{"compound": "W6Nb", "space_group": "Fmmm", "method": "PET-MAD-S 1.6 (machine-learned potential)", "volume [Å³/atom]": 16.2}
{"compound": "NbFeSe4", "space_group": "Cm", "method": "PBE+D3(BJ)", "volume [Å³/atom]": 19.6}
{"compound": "Zn3MgSi4O12", "space_group": "C2", "method": "MACE-MPA-0 (machine-learned potential)", "volume [Å³/atom]": 11.6}
{"compound": "ordered Si0.5Ge0.25Sn0.25", "space_group": "R3m", "method": "PBE", "volume [Å³/atom]": 24.8}
{"compound": "K10Au2As3P", "space_group": "P3m1", "method": "PET-OMAD-S (machine-learned potential)", "volume [Å³/atom]": 33.1}
{"compound": "ordered PbTe0.75Se0.25", "space_group": "Pm-3m", "method": "GFN1-xTB (tight binding)", "volume [Å³/atom]": 29.2}
{"compound": "In2TeSe", "space_group": "R3m", "method": "PBE+D3(BJ)", "volume [Å³/atom]": 32.1}
{"compound": "TiHfW2O8", "space_group": "Pmmm", "method": "PET-MAD-S 1.6 (machine-learned potential)", "volume [Å³/atom]": 11.3}